HfO2 [Pca21], Y on Hf's site, charge 0, spin 1/2, about C1 symmetry, nucleus: Hf with 7 O at 2.05 to 2.20 Å, 3.18 Å from the atom with the most spin; DD-PBE0 on HSE06 geometries (remark: a lower, rearranged state exists; the defect's images may have set the spin's place; the electron may be partly the host's own); net spin on the atom (in its Voronoi cell) -0.006 electrons
rutile SnO2 [P42/mnm], Rh on Sn's site, charge +1, spin 1, about D2h symmetry, nucleus: Sn with 6 O at 2.05 to 2.10 Å, 3.2 Å from the atom with the most spin, mean of 2 alike; PBEsol on HSE06 geometries; net spin on the atom (in its Voronoi cell) -0.002 electrons
HfZrO4 [Pc], La on Zr's site next to Y on Hf's site, polar orthorhombic phase, Hf and Zr in alternate (001) planes, charge -1, spin 1/2, about C1 symmetry, nucleus: Y with 7 O at 2.19 to 2.31 Å, part of the defect, 4.5 Å from the atom with the most spin; r²SCAN on HSE06 geometries (remark: this charge is never the stable one); net spin on the atom (in its Voronoi cell) 0.000 electrons
zinc-blende indium phosphide, phosphorus–vacancy defect pair (P_In–V_In), charge 0, spin 1/2, about Cs symmetry, nucleus: In with 4 P at 2.51 to 2.73 Å, 6.27 Å from the atom with the most spin, mean of 2 alike; r²SCAN on HSE06 geometries (remark: a lower, rearranged state exists); net spin on the atom (in its Voronoi cell) 0.008 electrons